chalcopyrite cadmium tin phosphide (111) was studied in r²SCAN (remark: may be polar), where its surface energy equals 0.80 J m-2.